CaFe2SiP, thin (100)-oriented layer, approximately 8 Å thick, with Y on the outermost Ca sites by HSE (remark: doubtful: the cells may differ in a second way, such as a distortion that only some of them made, so their differences needn't come from the stated change) => electron work function 4.00 eV
Sr2H2BrI (P4mm), S incorporated on the Br sublattice, substituted fraction x = 1/4 by GGA-PBEsol => M_tot per cell 0.926 μB, largest on-site spin moment 0.498 μB